Computed values

compound, space group, case, theory, remark, average DOS within approximately ±0.2 eV of the Fermi level [states/eV per atom]
ordered Si1.5Ge0.5C, "I-4m2, #119", "(100) slab, 6.6 Å film", PBE, -, 0.203
ordered Zr0.6Ti0.4C, "C2/m, #12", "(010) slab, 4.6 Å film", PBE, doubtful, 0.104